DFT results

Formula, Case, Functional, Remark, Adiabatic ionization energy [eV]
gaseous WF4(NiPr2), name: (diisopropylamido)tetrafluorotungsten, ωB97M-V//ωB97X-D3(BJ), not checked against measurements, 7.43
gaseous CoH(iPr-amd), "name: (N,N'-diisopropylacetamidinato)hydridocobalt", B2GP-PLYP-D3(BJ)//ωB97X-D3(BJ), not checked against measurements; a ground state's spin is unsure, 7.38